Simulation summary

compound, space group, case, functional, remark, net spin magnetic moment per cell [μ_B], maximum spin magnetic moment on a single atom [μ_B]
trigonal YPdAs, P31m, "neutral arsenic vacancy (next to 3 Pd and 6 Y), 27 atoms per supercell", DFT-LDA, doubtful, 0.000, 0.000